When Sr2ScPaO6 [P21/c] is calculated with DFT-PBE, the volume per atom is 15 Å3/atom.

We ran r2SCAN+rVV10 on NaTlGa2Se4 [I422] and found that its volume per atom is 24 Å3/atom.

When Li4BaS3 [I-42m] is calculated with r2SCANh, the volume per atom is 21 Å3/atom.

When SrScCl5 [P212121] is calculated with DFT-r2SCAN, the volume per atom is 27 Å3/atom.